Simulation summary

## NaSrSb (P-62m), on the lattice of NaSrAs
HSE06@PBE results
calculated minimum direct energy gap: 1.534 eV

## Mg3ZnTe4 (P-43m)
PET-OMAD-S (machine-learned potential) results
G_Hill: 13.03 GPa
Hill Young's modulus EH: 35.02 GPa
largest normal-mode wavenumber at the simulation cell's Brillouin-zone center: 266.9 cm⁻¹
ΔH_mix relative to ZnTe (F-43m) and MgTe (F-43m): 12.15 meV atom⁻¹
Hill-averaged Poisson ratio: 0.344
vL (polycrystal): 3.605 km/s